Calculated properties

Compound  Symmetry  System  Theory  Remark  Energy barrier E_b [eV]
Ir  Fm-3m  jump of one solute Sb atom into a neighboring Ir vacancy, 2.72 Å jump with fractional vector 0, 0.5, 0.5  DFT-PBEsol  not checked against measurements  0.78
Ta  Im-3m  impurity-diffusion jump of one zinc atom into a neighboring tantalum vacancy, jump distance 2.86 Å, fractional displacement (0.5, 0.5, 0.5)  DFT-PBEsol  not checked against measurements  0.60